First-principles data

At the PBE0-D3(BJ)//ωB97X-D3(BJ) level, the reactant complex of the gas-phase ligand exchange Si(CH3)3(N(CH3)2) + BH3 → SiH(CH3)2(N(CH3)2) + BH2CH3 (spin singlet) (remark: not checked against measurements) shows an enthalpy at 298 K relative to the separated reactants of -147.0 kJ/mol.

At the r²SCAN-D4//ωB97X-D3(BJ) level, the product complex of the gas-phase reaction Hf(N(CH3)2)3Cp + HOSiH2OSiH2OH → Hf(OSiH2OSiH2OH)(N(CH3)2)2Cp + HN(CH3)2 (singlet; second reactant: a molecular model of a pair of neighbouring silanols; surface modeled: silica) (remark: not checked against measurements) shows an enthalpy at 298 K relative to the separated reactants of -178.0 kJ/mol.

According to r²SCAN-D4//ωB97X-D3(BJ), the reactant adduct in the vapor-phase ligand-exchange step AlH(CH3)2 + AlI3 → Al(CH3)2I + AlHI2 (spin singlet) (remark: not checked against measurements) has an enthalpy at 298 K relative to the separated reactants of -100.2 kJ/mol.

According to r²SCAN-D4//ωB97X-D3(BJ), the entrance-channel complex of the gas-phase Pt(CH3)2(CO) + Si2H6 → Pt(SiH3)2(CH3)2(CO) oxidative addition (spin singlet) (remark: not checked against measurements) has an enthalpy at 298 K relative to the separated reactants of -97.7 kJ/mol.

According to ωB97M-V//ωB97X-D3(BJ), the reactant complex of the gas-phase reaction Mo(CO)5 + SiH3NHSiH3 → MoH(N(SiH3)2)(CO)5 (singlet; second reactant: a molecular model of an imide bridge; surface modeled: silicon nitride) (remark: not checked against measurements) has an enthalpy at 298 K relative to the separated reactants of -94.9 kJ/mol.

At the ωB97M-V//ωB97X-D3(BJ) level, the reactant complex of the gas-phase silylation RhCl(PF3)2 + SiH2Cl2 → Rh(SiHCl2)(PF3)2 + HCl (singlet) (remark: not checked against measurements) shows an enthalpy at 298 K relative to the separated reactants of -82.9 kJ/mol.

According to ωB97M-V//ωB97X-D3(BJ), an intermediate of the gas-phase silylation Ir(acac)(cod) + SiH4 → Ir(SiH3)(cod) + Hacac (singlet, whose only reacting bonds are the old Ir-O and the new Ir-Si; Hacac: acetylacetone (enol), acac: acetylacetonate, cod: 1,5-cyclooctadiene) (remark: not checked against measurements) has an enthalpy at 298 K relative to the separated reactants of -37.3 kJ/mol.

According to PW6B95-D3(BJ)//ωB97X-D3(BJ), the product complex of the gas-phase protolysis Rh(acac)(cod) + N2H4 → Rh(NH2NH)(cod) + Hacac (singlet; Hacac: acetylacetone (enol), acac: acetylacetonate, cod: 1,5-cyclooctadiene) (remark: not checked against measurements) has an enthalpy at 298 K relative to the separated reactants of 62.4 kJ/mol.

At the ωB97M-V//ωB97X-D3(BJ) level, the reactant complex of the gas-phase oxidative addition Ir(acac) + H2O → IrH(acac)(OH) (singlet; acac: acetylacetonate) (remark: not checked against measurements) shows an enthalpy at 298 K relative to the separated reactants of -109.2 kJ/mol.

At the ωB97M-V//ωB97X-D3(BJ) level, the product complex of the gas-phase ligand exchange Ni(acac)2 + AlCl3 → Ni(acac)Cl + Al(acac)Cl2 (triplet; acac: acetylacetonate) (remark: not checked against measurements; a ground state's spin is unsure) shows an enthalpy at 298 K relative to the separated reactants of -198.7 kJ/mol.

At the PW6B95-D3(BJ)//ωB97X-D3(BJ) level, an oxidative-addition intermediate for Ni(CO)3(g) + SiH2Cl2(g) → Ni(SiH2Cl)Cl(CO)3(g) (singlet, both breaking and forming bonds present, off the reaction path) (remark: not checked against measurements) shows an enthalpy at 298 K relative to the separated reactants of 33.0 kJ/mol.

According to ωB97M-V//ωB97X-D3(BJ), the pre-reaction complex for the gas-phase abstraction reaction WF6 + H → WF5 + HF (doublet state) (remark: not checked against measurements; strong spin-orbit coupling is left out) has an enthalpy at 298 K relative to the separated reactants of 0.8 kJ/mol.